DFT results

[HSE06 on r2SCAN geometries] GaN (space group P6₃mc, #186), scandium on the gallium sublattice at a threading edge dislocation with b = 1/3⟨11-20⟩, Burgers vector 1/3⟨11-20⟩, line along [0001], glide plane (1-100), core structure: 8 ring, one defect per 10.4 Å of line (remark: not checked against measurements): stable q (core site, EF − EV = Eg/2) = 0.00 e, thermodynamically stable defect charge state in bulk, midgap Fermi level = 0.00 e
[DD-PBE0 on r2SCAN geometries] molybdenum interstitial in amorphous WO₃, EF at midgap (remark: not checked against measurements; a learned potential made the glass): most stable charge state = 6 e
[PBEsol on r2SCAN geometries] excess Ca atom dissolved in P-doped SiO2 glass with P:Si of 1:8, EF at midgap (remark: not checked against measurements; the glass is a bond-switching model; no lower charge was tried): most stable charge state = 0.00 e
[DD-PBE0 on r2SCAN geometries] single Ge interstitial in amorphous sp² BN, EF at midgap (remark: not checked against measurements; the glass is a bond-switching model; no lower charge was tried; the guest binds to a flaw of the glass in some cells): most stable charge state = 0.00 e
[HSE06 on r2SCAN geometries] lanthanum interstitial in amorphous ZrSiO₄, EF at midgap (remark: not checked against measurements; a learned potential made the glass): most stable charge state = 3 e
[DD-PBE0 on r2SCAN geometries] interstitial Pt in a-SiN:H with 20 at.% H, EF at midgap (remark: not checked against measurements; the glass is a bond-switching model): most stable charge state = 0.00 e
[r2SCAN+rVV10 on r2SCAN geometries] an extra Sn atom in hydrogenated amorphous silicon, with 10% H, Fermi level at mid-gap (remark: not checked against measurements; a learned potential made the glass; no lower charge was tried): most stable charge state = 0.00 e
[HSE06 on r2SCAN geometries] magnesium interstitial in amorphous Zn₂SiO₄, EF at midgap (remark: not checked against measurements; a learned potential made the glass): most stable charge state = 2 e
[HSE06 on r2SCAN geometries] BN (space group F-43m), V on B's site at the perfect screw dislocation, Burgers vector 1/2⟨110⟩, line along ⟨110⟩, lowest core structure found, one defect per 10.2 Å of line (remark: not checked against measurements): stable q (core site, EF − EV = Eg/2) = 0.00 e, thermodynamically stable defect charge state in bulk, midgap Fermi level = 0.00 e, (+1/0) transition level above the bulk valence band maximum for the defect at the dislocation core = 2.09 eV, (0/-2) transition level above the bulk valence band maximum for the defect at the dislocation core = 4.06 eV, charge transition level ε(+2/+1) in the bulk, relative to the VBM = 0.23 eV, charge transition level ε(+1/0) in the bulk, relative to the VBM = 1.92 eV
[HSE06 on r2SCAN geometries] AlN (space group P6₃mc, #186), sulfur on the nitrogen sublattice at a threading edge dislocation with b = 1/3⟨11-20⟩, Burgers vector 1/3⟨11-20⟩, line along [0001], glide plane (1-100), core structure: 4 ring, one defect per 10.0 Å of line (remark: not checked against measurements): stable q (core site, EF − EV = Eg/2) = 1 e, thermodynamically stable defect charge state in bulk, midgap Fermi level = 1 e, (+1/0) transition level above the bulk valence band maximum for the defect at the dislocation core = 3.34 eV